Calculated properties

Compound & Space group & System & Functional & Computed band gap E_g [eV] \\
\hline
Cu2SnS2Te & Imm2 & - & evGW@r2SCAN & 0.19 \\
Ti6NbAl5 & P2/m & - & AM05 & 0.00 \\
tetragonal Hf2 Pt1 Re1 & P4/mmm, tetragonal & - & HSE06 hybrid DFT & 0.00 \\
trigonal Al1 Ga7 N4 P4 & P3m1, trigonal & under +2.25% shear between [0001] and [11-20] & OFR2 & 0.00 \\